Within PBEsol, Cl substituting for Si at the coincidence interface of Si-terminated CoSi2(111) with bcc Ta(110) (area per solute 1.22 nm², surface cell ratio 5:8, relative rotation 24.7°, residual Ta strain 0.5% / -1.5%) (remark: the same calculation in r2SCAN missed its lab check; an idealized interface, with no sites tried inside the Ta; the conductor would break within itself first) is found to have a Rice-Wang strengthening energy per solute atom (positive = strengthening, negative = embrittling), solute remaining on the Ta surface of -3.33 eV. Within HSE06-D3(BJ)//r2SCAN+rVV10, the reaction Zn(acac)* + F* + Sn(acac)2(g) → Zn(acac)2* + SnF(acac)(g) at the added Zn atom (originally bonded to 5 F) on ZnF2(110) + 1 ZnF2 unit (periodic surface cell, 1.65 nm² in area) (remark: not checked against measurements) is found to have a reaction energy of the ligand's uptake of -0.63 eV. the gas-phase reaction V(OH)4 → V(OH)3 + OH was studied in CCSD(T)//PBE0-D3(BJ) (remark: not checked against measurements; a large T1 diagnostic), where its bond-breaking enthalpy at 298 K equals 389.4 kJ mol⁻¹. Within vdW-DF2, Sn(NMe2)4 adsorbed on bare Mo(110) (0.89 intact molecules per nm²) (remark: at best metastable, as a reacted form is lower in r2SCAN+rVV10) is found to have a shortest bond from adsorbate N to surface Mo of 2.30 Å. Within r²SCAN, H in an interstitial position (H_{i}) in zinc-blende InP (charge +1, C3v symmetry, local vibrational mode: the 4th highest of 4 found about its light atoms, mostly of atoms other than the defect's H, in a phonon gap) (remark: its lab check passed, but had no case like this; further local modes may be missing) is found to have a harmonic vibrational frequency of 228 1/cm and an ω_harm (defect H → D) of 226 1/cm. Within PBEsol at r2SCAN's lattice, the N–Ni complex (N_{Si}–Ni_{i}) in c-Si (charge +1, Cs symmetry, local vibrational mode: the only one found about its light atoms) (remark: the structure may be metastable in r2SCAN; further local modes may be missing) is found to have a harmonic vibrational frequency (64-site supercell, single k-point) of 620 1/cm. Within rev-vdW-DF2, SiH3CH3 on Si/Ti-terminated Ti5Si3(0001) (remark: this method missed its lab check on binding energies; the program warned about an electronic state) is found to have a harmonic ΔG_ads at 200 °C, 10 Pa of -1.24 eV, a harmonic ΔG_ads at 300 °C, 10 Pa of -0.98 eV and a harmonic ΔG_ads at 400 °C, 10 Pa of -0.72 eV. an O vacancy near the interface of amorphous Al2O3 on amorphous InGa3Zn2O8 (6.3 Å into the amorphous InGa3Zn2O8 from interface 1, at a site bonded to 1 Ga + 2 In + 1 Zn) was studied in TASK (remark: one site in one model; the glass itself may hold the carrier; a lower structure may be missing; the same calculation in HSE06 missed its lab check), where its +2/0 CTL referenced to the VBM of amorphous InGa3Zn2O8 equals 2.49 eV. Within r²SCAN, polar orthorhombic (Pca21) ZrO2 with Y on 3.12% of the cation sites and F on 1.56% of the anion sites (stress-free, one quasi-random Zr31YO63F cell) (remark: not checked against measurements) is found to have a bulk modulus (Voigt–Reuss–Hill average) of 203 GPa and a VRH shear modulus of 104 GPa. Within r2SCAN-D4/SMD//B3LYP-D4, the aqueous reaction H2O + SiH2(OH)(SiH2OH) → SiH2(OH)2 + SiH3(OH) (undissociated molecules at 1 mol/L in pure water, no explicit solvent) (remark: checked against only a few measurements) is found to have a reaction Gibbs energy Δ_rG at 25 °C of -121.7 kJ mol⁻¹. The reaction Ru(EtCp)2 → C14H17Ru* + H* (by C-H scission; Ru(EtCp)2 = bis(ethylcyclopentadienyl)ruthenium) at a full inhibitor layer of butanoic acid (bound by nPrCOOH → C4H7O2* + ½ H2; 6.3 per nm²), less one molecule per cell, on Ru(0001) (clean surface) (in-plane cell area 1.57 nm², pressure of the gas 10 Pa) was studied in transition-state theory on r2SCAN+rVV10 (remark: not checked against measurements; an unconfirmed saddle; assumes that the H is carried off; the inhibitors move aside, over an unknown barrier; with estimated vibrations), where its log10(net TOF / s⁻¹) at 150 °C, without competing reactions equals -17.4, its log10(net TOF / s⁻¹) at 250 °C, without competing reactions equals -14.4 and its log10(net TOF / s⁻¹) at 350 °C, without competing reactions equals -12.3. Within ωB97X-D3(BJ), the gas-phase protolysis Ni(CH2CHCH2)Cp + HCl → Ni(CH2CHCH2)Cl + CpH is found to have a ΔS of reaction at 1 bar and 298 K of 45.1 J/(mol K) and a reaction zero-point energy change ΔE_ZPE of 8.2 kJ mol⁻¹. Within RPBE + a wind-force scattering model, the jump of one solute Rh atom into a neighboring Cu vacancy in Cu in Fm-3m, No. 225 (jump vector (0, 0.5, 0.5) in fractional coordinates, jump length 2.53 Å) (remark: the same calculation in r2SCAN missed its lab check) is found to have an electron-wind parameter K = ρZ_wind for I ∥ jump vector, counted negative when the wind drives the atom along the electron flow of -356 micro-ohm cm. Within r2SCAN with spin–orbit coupling, NbPS in Immm (r2SCAN structure, axes a < b < c) is found to have a v_F (Fermi-surface average) of 3.38 ×10⁵ m/s. Within HSE06, Bi-doped m-HfO2 (P21/c), 12.5 cat% Bi, with 3.12% compensating O vacancies (zero stress, one Hf28Bi4O62 special quasirandom structure (SQS)) (remark: not checked against measurements) is found to have a pseudocubic short-axis length of 5.178 Å, an intermediate axis length of the pseudocubic unit cell of 5.217 Å and a longest pseudocubic lattice parameter of 5.404 Å. the transition state of the gas-phase ligand exchange Co(CH2CHCH2)(CO)3 + SiH3N(CH3)2 → Co(N(CH3)2)(CO)3 + SiH3CH2CHCH2 (reaction path with spin multiplicity 3) was studied in ωB97X-D3(BJ), where its absolute frequency of the imaginary mode equals 51 1/cm, its total Hirshfeld charge of the reactant 1 fragment equals 0.19 e and its net spin population (α − β) on the first reactant moiety equals 1.93.